Computed values

| Crystal | Symmetry | Functional | Result |
|---|---|---|---|
| intermetallic Mn3Ir | No. 11 | r²SCAN | occupation n_3d per Mn atom 5.6; Mn 3d-band center vs. E_F (occupied states) -3.27 eV; occupation n_5d per Ir atom 8.2; Ir 5d-band center vs. E_F (occupied states) -3.10 eV |
| Bi4PdO7 (bismuth palladium oxide) | No. 12 | r²SCAN | occupation n_6s per Bi atom 1.8; DOS-weighted average of E − E_VBM over occupied Bi 6s states -9.18 eV; occupation n_6p per Bi atom 1.3; DOS-weighted average of E − E_VBM over occupied Bi 6p states -4.51 eV; occupation n_4d per Pd atom 8.5; DOS-weighted average of E − E_VBM over occupied Pd 4d states -2.77 eV |
| YbAl2Ge2 (ytterbium aluminum germanide) | No. 164 | r²SCAN | occupation n_4s per Ge atom 1.2; Ge 4s-band center vs. E_F (occupied states) -9.20 eV; occupation n_4p per Ge atom 3.2; Ge 4p-band center vs. E_F (occupied states) -3.24 eV |
| C20H14CdN16S2 | No. 2 | r²SCAN+rVV10 | occupation n_4d per Cd atom 10; DOS-weighted average of E − E_VBM over occupied Cd 4d states -6.51 eV; occupation n_2p per C atom 2.5; DOS-weighted average of E − E_VBM over occupied C 2p states -5.42 eV; occupation n_2p per N atom 3.4; DOS-weighted average of E − E_VBM over occupied N 2p states -4.41 eV |
| intermetallic LaMgZnIn2 | No. 119 | r²SCAN | occupation n_5s per In atom 1.3; In 5s-band center vs. E_F (occupied states) -5.92 eV; occupation n_5p per In atom 2.9; In 5p-band center vs. E_F (occupied states) -2.17 eV |
| Sr3TiNb4O15 (strontium titanium niobium oxide) | No. 7 | r²SCAN | occupation n_3d per Ti atom 2.0; DOS-weighted average of E − E_VBM over occupied Ti 3d states -2.98 eV; occupation n_4d per Nb atom 2.5; DOS-weighted average of E − E_VBM over occupied Nb 4d states -3.93 eV; occupation n_2p per O atom 4.9; DOS-weighted average of E − E_VBM over occupied O 2p states -2.40 eV |
| RhPd3Sb2 (rhodium palladium antimonide) | No. 72 | r²SCAN | occupation n_5p per Sb atom 3.2; Sb 5p-band center vs. E_F (occupied states) -4.55 eV |
| Sr2ScCrAsO3 | P4/nmm | r²SCAN | occupation n_4p per As atom 4.2; As 4p-band center vs. E_F (occupied states) -2.80 eV; occupation n_2p per O atom 5.2; O 2p-band center vs. E_F (occupied states) -3.53 eV |
| MnTi3V2P6O24 | No. 146 | r²SCAN+U | occupation n_3d per Mn atom 5.2; DOS-weighted average of E − E_VBM over occupied Mn 3d states -2.08 eV; occupation n_3d per Ti atom 1.9; DOS-weighted average of E − E_VBM over occupied Ti 3d states -6.18 eV; occupation n_3d per V atom 3.4; DOS-weighted average of E − E_VBM over occupied V 3d states -0.90 eV |
| InAlRuO6 (indium aluminum ruthenium oxide) | No. 163 | r²SCAN | occupation n_4d per Ru atom 5.4; Ru 4d-band center vs. E_F (occupied states) -4.72 eV; occupation n_2p per O atom 4.9; O 2p-band center vs. E_F (occupied states) -3.19 eV |
| intermetallic YPt6Ga | No. 123 | r²SCAN | occupation n_4p per Ga atom 2.1; Ga 4p-band center vs. E_F (occupied states) -5.00 eV |
| Rb2PbSbH | P21/m | r²SCAN+rVV10 | occupation n_4p per Rb atom 6.0; DOS-weighted average of E − E_VBM over occupied Rb 4p states -11.91 eV; occupation n_6s per Pb atom 1.8; DOS-weighted average of E − E_VBM over occupied Pb 6s states -8.15 eV; occupation n_6p per Pb atom 2.3; occupation n_5s per Sb atom 1.7 |